## monoclinic CaMgO<sub>18</sub>Sn<sub>5</sub>Sr<sub>3</sub>Y<sub>2</sub> (P2<sub>1</sub>/m, #11)
MPB, on r2SCAN with the gap of HSE06 results
lower wavelength bound of a waveguide's anomalous-dispersion regime: 589 nm

## AgScSi2O6 (C2/c)
r2SCAN meta-GGA results
volume per atom: 11.7 A^3/atom

## BaRhSiH (P4/nmm), spin-orbit: if heavy
phonons alone in r2SCAN, at 300 K results
ρ<sub>ph</sub>(300 K) from r2SCAN with any SOC correction: 57.54 μΩ cm
electron mean free path λ at 300 K (r2SCAN, with any SOC correction): 9.0 nm

## monoclinic AgAlSSe (Cc, #9)
PBEsol, with HSE06's band energies results
relative contribution of acoustic modes to the resistivity of holes, to the nearest 5%: 5 %
τ<sub>m</sub> (holes): 10 fs
μ<sub>h</sub> (best axis, full matrix elements): 25 cm² V⁻¹ s⁻¹
magnitude of the Seebeck coefficient at a hole concentration of 10¹⁸ cm⁻³ in that model: 580 μV K⁻¹
m*<sub>DOS</sub>,h (HSE06 bands): 2.48 m0
hole mobility weighted by the density-of-states effective mass to the power 3/2: 56 cm² V⁻¹ s⁻¹

## hexagonal Gd2O3 (P-3m1)
HSE06 hybrid DFT results
computed bandgap energy: 5.56 eV
observed: Gd2O3 (Ia-3): band gap 5.5 eV

## rhombohedral BBeNO (R3m, #160)
evGW0 results
computed bandgap energy: 7.79 eV

## tetragonal Fe<sub>8</sub>Hf<sub>2</sub>Ru<sub>4</sub>S<sub>5</sub>Sb<sub>13</sub>Sr<sub>5</sub>Ta<sub>11</sub> (P-4m2, #115), gap: HSE06, wavelength: 365, period: 100, width: 30, height: 150
Meep, on r2SCAN results
wire-grid polarizer extinction ratio at 365 nm: 33.2 dB
transmittance of the wire-grid polariser at a wavelength of 365 nm: 64 %

## tetragonal AlMg<sub>2</sub>N<sub>4</sub>V (I-4, #82)
HSE06 hybrid DFT results
computed bandgap energy: 3.84 eV

## orthorhombic As<sub>2</sub>CdGe<sub>3</sub>P<sub>4</sub>Zn<sub>2</sub> (Fdd2, #43)
AMSET (on r2SCAN's bands) results
μ<sub>n</sub> (photodiode): 2647.6 cm² V⁻¹ s⁻¹
hole drift mobility in the photodiode: 634.3 cm² V⁻¹ s⁻¹

## monoclinic O<sub>8</sub>PbPd<sub>3</sub> (Pm, #6)
r2SCAN meta-GGA results
formation energy: -0.54 eV atom⁻¹

## monoclinic Al<sub>4</sub>O<sub>12</sub>Ti<sub>3</sub> (C2/m, #12)
HSE06 hybrid DFT results
formation energy: -3.16 eV atom⁻¹

## rhombohedral AgBa<sub>2</sub> (R-3m, #166)
r2SCAN+rVV10 results
volume per atom: 49.5 A^3/atom

## β-BiFeO3 (Pnma), double counting: following, bands: pbesol, kelvin: 600, wavelength: 633
PBEsol+DMFT at 600 K with no U on the anions, paramagnetic, at long wavelengths results
DMFT refractive index n in the long-wavelength limit: 2.62
observed: BiFeO3 (R3c): refractive index 3.22 (at 600 nm, 298 K, polycrystalline film, graded-index model, spectroscopic ellipsometry)

## orthorhombic O<sub>13</sub>Pb<sub>4</sub>Sb<sub>2</sub>Sn<sub>2</sub> (C222<sub>1</sub>, #20), temperature: 300
HSE06 hybrid DFT results
highest principal lattice thermal conductivity at 300 K from the Peierls–Boltzmann equation with the HSE06 hybrid functional: 1.07 W/m·K
mean lattice contribution to the thermal conductivity at 300 K with all elements monoisotopic (Boltzmann equation, HSE06): 1.05 W/m·K
relative contribution of four-phonon processes to the scattering of heat-carrying modes at 300 K, from the Boltzmann transport equation with HSE06: 23.0 %
phonon mean free path at which the normalized cumulative κ<sub>L</sub> reaches 0.5 (BTE with HSE06, T = 300 K): 1.0 nm
phonon thermal conductivity along a at 300 K from the BTE with HSE06 force constants: 1.07 W/m·K
BTE-calculated LTC along the b axis at 300 K using HSE06: 1.01 W/m·K

## rhombohedral O<sub>3</sub>RhSc (R3c, #161)
r2SCAN meta-GGA results
net spin moment: 0.00 μB/atom

## Mg3PbO (Pm-3m), temperature: 300, bands: hse06
derived from Boltzmann transport at a constant relaxation time (r2SCAN's bands fitted to HSE06's, with spin-orbit coupling), and from Boltzmann transport with scattering in proportion to the density of states (r2SCAN's bands fitted to HSE06's, with spin-orbit coupling) results
zero-doping Seebeck coefficient α at 300 K on which the constant-τ and τ⁻¹ ∝ DOS models agree: 0.0 μV K⁻¹

## orthorhombic lanthanum tritelluride (Cmcm, #63)
r2SCAN+rVV10 results
formation energy: -1.25 eV atom⁻¹

## TlNbO2F2 (Cm)
r2SCAN+rVV10 results
incompressibility: 42 GPa

## trigonal InNSZn (P3m1, #156), temperature: 300, grain: 20
r2SCAN+rVV10 results
lattice thermal conductivity along [001] at 300 K obtained by solving the BTE with r2SCAN force constants: 30.50 W/m·K

## orthorhombic Cu<sub>5</sub>O<sub>24</sub>Ta<sub>4</sub>Ti<sub>4</sub>Zn (P222, #16)
r2SCAN+U results
incompressibility: 223 GPa

## orthorhombic Ge<sub>2</sub>InNaSn<sub>3</sub> (P2<sub>1</sub>2<sub>1</sub>2, #18)
r2SCAN meta-GGA results
shear modulus G: 24 GPa
Young modulus: 61 GPa

## rhombohedral Te<sub>4</sub>Y<sub>3</sub> (R-3m, #166)
vdW-DF-cx results
net spin moment: 0.00 μB/atom

## rhombohedral B<sub>4</sub>Li<sub>2</sub>Mg (R-3m, #166)
r2SCAN meta-GGA results
shear modulus G: 43 GPa
Young modulus: 102 GPa

## L10-ordered IrMn
r2SCAN meta-GGA results
highest magnetic moment on any atom: 3.43 Bohr magnetons
net magnetization: 0.00 T
unsigned degree of spin polarisation at E<sub>F</sub>: 0.00 %
energy change from FM to the most stable non-FM ordering: -183 meV per magnetic atom

## triclinic O<sub>8</sub>Sb<sub>3</sub>Ta (P-1, #2)
r2SCAN+rVV10 results
crystal density: 7.17 g/cm^3
E<sub>hull</sub> (compound itself excluded from the hull): 2 meV per atom
cohesive energy: 5.31 eV atom⁻¹

## monoclinic Ag<sub>4</sub>Br<sub>8</sub>Li<sub>2</sub>Pb (C2/m, #12)
r2SCAN+rVV10 results
crystal density: 5.76 g/cm^3
E<sub>hull</sub> (compound itself excluded from the hull): 35 meV per atom
cohesive energy: 2.93 eV atom⁻¹

## trigonal COs<sub>7</sub>V<sub>2</sub> (P-3m1, #164)
r2SCAN meta-GGA results
formation energy: -0.18 eV atom⁻¹

## monoclinic InSbSe<sub>3</sub> (C2/m, #12)
r2SCAN+rVV10 results
shear modulus G: 14 GPa
Young modulus: 37 GPa

## monoclinic KRuSe<sub>3</sub>Ta<sub>2</sub> (P2<sub>1</sub>/m, #11)
r2SCAN, from the Fermi surface results
direction-averaged plasma frequency: 1.71 eV

## MgMoO4 (I4132)
r2SCAN+U results
net spin moment: 0.00 μB/atom

## Si8H3Br3 (P63)
r2SCAN meta-GGA results
low-frequency dielectric constant: 6.6

## AlSb (F-43m)
r2SCAN meta-GGA results
crystal density: 4.19 g/cm^3
E<sub>hull</sub> (compound itself excluded from the hull): -270 meV per atom
cohesive energy: 3.34 eV atom⁻¹
observed: density 4.26 g/cm³ (cubic, 298 K), cohesive energy 3.3 eV per atom (zincblende)